DFT results

reaction Mo(N(CH3)2)4* + H* → Mo(N(CH3)2)3* + HN(CH3)2* on Si-terminated Mo3Si(110)
functional: rev-vdW-DF2
remark: this method puts whole depositions too far uphill; an adsorbed state has a lower form, perhaps behind a barrier
reaction energy with each species adsorbed separately: -3.42 eV

the gas-phase dissociative electron attachment e⁻ + In(OSiH3) → In + SiH3O⁻
functional: CCSD(T)//ωB97X-D3(BJ)
remark: not checked against measurements
0 K thermochemical limit for the reaction: 1.24 eV